Calculated properties

Crystal & Space group & Case & Method & Remark & Mean electron mass [electron masses] \\
\hline
cubic perovskite CsCaF$_{3}$ & - & - & GLLB-SC & - & 0.50 \\
Cd$_{5}$Hg$_{2}$S$_{7}$ & R3m, No. 160 & - & LDA & doubtful: the gap is so narrow that the bands may be inverted & 0.04 \\
ordered In$_{0.5}$Ga$_{1.5}$O$_{3}$ & Cm, No. 8 & (010) in-plane biaxial strain of +2%, no out-of-plane cell relaxation & PBEsol & - & 0.20 \\
GaSe & - & sheet, +1.5% uniaxial strain along a shortest lattice vector, other dimensions held & r²SCAN & - & 0.16 \\
GaAl$_{2}$As$_{3}$ & Imm2, No. 44 & -1.2% strain applied along the [100] axis & optB88-vdW & - & 0.09 \\
YNbO4 & P-4m2 & at 5 GPa & r²SCAN & doubtful & 0.68 \\
TiSi$_{4}$C$_{5}$ & R3m, No. 160 & (0001) in-plane biaxial strain of +2%, no out-of-plane cell relaxation & GFN1-xTB (tight binding) & - & 1.70 \\
ordered Mg$_{0.25}$Zn$_{0.75}$Te & P3m1, No. 156 & fixed CdZn$_{3}$Te$_{4}$ cell & PBE & - & 0.09 \\